triclinic Al11Mn4(001) by r²SCAN (remark: on (001), next to Al and Mn) => kinetic barrier to dissociation of surface-bound N2 with the r2SCAN meta-GGA 1.18 eV, r2SCAN activation energy for N2 dissociation from the gas phase 0.77 eV, N2 dissociated-state energy with the fragments next to each other (r2SCAN meta-GGA) -2.65 eV, TS energy for N2 bond scission calculated with the r2SCAN meta-GGA 0.775 eV
Au3Rb2(001) in Immm by r²SCAN (remark: on (001), next to Au and Rb) => kinetic barrier to dissociation of surface-bound N2 with the r2SCAN meta-GGA 6.39 eV, r2SCAN activation energy for N2 dissociation from the gas phase 6.29 eV, N2 dissociated-state energy with the fragments next to each other (r2SCAN meta-GGA) 3.96 eV, TS energy for N2 bond scission calculated with the r2SCAN meta-GGA 6.294 eV
In2Sr4N(101) in I4_1/amd by r²SCAN (remark: on (101), next to In, N and Sr) => kinetic barrier to dissociation of surface-bound N2 with the r2SCAN meta-GGA 1.34 eV, r2SCAN activation energy for N2 dissociation from the gas phase 0.75 eV, N2 dissociated-state energy with the fragments next to each other (r2SCAN meta-GGA) -0.33 eV, TS energy for N2 bond scission calculated with the r2SCAN meta-GGA 0.747 eV
Co6ScAs4(20-21) in P-6m2 by r²SCAN (remark: on the CoAs side of (20−21), next to Co and Sc) => kinetic barrier to dissociation of surface-bound N2 with the r2SCAN meta-GGA 1.73 eV, r2SCAN activation energy for N2 dissociation from the gas phase 0.85 eV, N2 dissociated-state energy with the fragments next to each other (r2SCAN meta-GGA) -0.90 eV, TS energy for N2 bond scission calculated with the r2SCAN meta-GGA 0.845 eV
Zn15Y2Li2(0001) in R-3m by r²SCAN (remark: on the YZn3 side of (0001), next to Y and Zn) => kinetic barrier to dissociation of surface-bound N2 with the r2SCAN meta-GGA 1.21 eV, r2SCAN activation energy for N2 dissociation from the gas phase 0.76 eV, TS energy for N2 bond scission calculated with the r2SCAN meta-GGA 0.759 eV
C54 TiGe2(131) by r²SCAN (remark: on (131), next to Ge and Ti) => kinetic barrier to dissociation of surface-bound N2 with the r2SCAN meta-GGA 1.94 eV, r2SCAN activation energy for N2 dissociation from the gas phase 1.21 eV, N2 dissociated-state energy with the fragments next to each other (r2SCAN meta-GGA) -0.45 eV, TS energy for N2 bond scission calculated with the r2SCAN meta-GGA 1.212 eV
YIrCd2 in Cmcm, (010) surface by r²SCAN (remark: on (010), next to Cd, Ir and Y) => kinetic barrier to dissociation of surface-bound N2 with the r2SCAN meta-GGA 1.38 eV, r2SCAN activation energy for N2 dissociation from the gas phase 1.02 eV, N2 dissociated-state energy with the fragments next to each other (r2SCAN meta-GGA) 0.21 eV, TS energy for N2 bond scission calculated with the r2SCAN meta-GGA 1.023 eV
Ca2Zn3Ga in Cm, (001) surface by r²SCAN (remark: on the first side of (001), next to Ca, Ga and Zn) => kinetic barrier to dissociation of surface-bound N2 with the r2SCAN meta-GGA 1.48 eV, r2SCAN activation energy for N2 dissociation from the gas phase 1.23 eV, N2 dissociated-state energy with the fragments next to each other (r2SCAN meta-GGA) -1.01 eV, TS energy for N2 bond scission calculated with the r2SCAN meta-GGA 1.230 eV
Cd3AuSr4(001) in Pmm2 by r²SCAN (remark: on the second side of (001), next to Cd and Sr) => kinetic barrier to dissociation of surface-bound N2 with the r2SCAN meta-GGA 1.86 eV, r2SCAN activation energy for N2 dissociation from the gas phase 1.62 eV, N2 dissociated-state energy with the fragments next to each other (r2SCAN meta-GGA) 0.70 eV, TS energy for N2 bond scission calculated with the r2SCAN meta-GGA 1.619 eV
Sc3GaC in Pm-3m, (100) surface by r²SCAN (remark: on the Sc2C side of (100), next to Ga and Sc) => kinetic barrier to dissociation of surface-bound N2 with the r2SCAN meta-GGA 0.42 eV, N2 dissociated-state energy with the fragments next to each other (r2SCAN meta-GGA) -4.98 eV
SnNi2Pr2(112) in Immm by r²SCAN (remark: on (112), next to Ni and Pr) => kinetic barrier to dissociation of surface-bound N2 with the r2SCAN meta-GGA 0.95 eV, r2SCAN activation energy for N2 dissociation from the gas phase 0.02 eV, N2 dissociated-state energy with the fragments next to each other (r2SCAN meta-GGA) -1.96 eV, TS energy for N2 bond scission calculated with the r2SCAN meta-GGA -0.042 eV
Sr4AuZn3 in Pmm2, (001) surface by r²SCAN (remark: on the first side of (001), next to Sr and Zn) => kinetic barrier to dissociation of surface-bound N2 with the r2SCAN meta-GGA 1.00 eV, r2SCAN activation energy for N2 dissociation from the gas phase 0.60 eV, N2 dissociated-state energy with the fragments next to each other (r2SCAN meta-GGA) -1.46 eV, TS energy for N2 bond scission calculated with the r2SCAN meta-GGA 0.598 eV
AlCo4Ge3(10-11) in R3 by r²SCAN (remark: on the second side of (10−11), next to Al, Co and Ge) => kinetic barrier to dissociation of surface-bound N2 with the r2SCAN meta-GGA 2.54 eV, r2SCAN activation energy for N2 dissociation from the gas phase 1.59 eV, N2 dissociated-state energy with the fragments next to each other (r2SCAN meta-GGA) 1.00 eV, TS energy for N2 bond scission calculated with the r2SCAN meta-GGA 1.593 eV
L12 GaFe3(111) by r²SCAN (remark: on (111), next to Fe and Ga) => kinetic barrier to dissociation of surface-bound N2 with the r2SCAN meta-GGA 2.22 eV, r2SCAN activation energy for N2 dissociation from the gas phase 1.86 eV, TS energy for N2 bond scission calculated with the r2SCAN meta-GGA 1.860 eV
Pt7Ho(111) in Fm-3m by r²SCAN (remark: on the HoPt3 side of (111), next to Ho and Pt) => kinetic barrier to dissociation of surface-bound N2 with the r2SCAN meta-GGA 2.88 eV, r2SCAN activation energy for N2 dissociation from the gas phase 2.52 eV, N2 dissociated-state energy with the fragments next to each other (r2SCAN meta-GGA) 2.33 eV, TS energy for N2 bond scission calculated with the r2SCAN meta-GGA 2.522 eV
Ga5Co6Fe(010) in Cmmm by r²SCAN (remark: on (010), next to Co and Ga) => kinetic barrier to dissociation of surface-bound N2 with the r2SCAN meta-GGA 3.46 eV, r2SCAN activation energy for N2 dissociation from the gas phase 3.01 eV, N2 dissociated-state energy with the fragments next to each other (r2SCAN meta-GGA) 1.65 eV, TS energy for N2 bond scission calculated with the r2SCAN meta-GGA 3.013 eV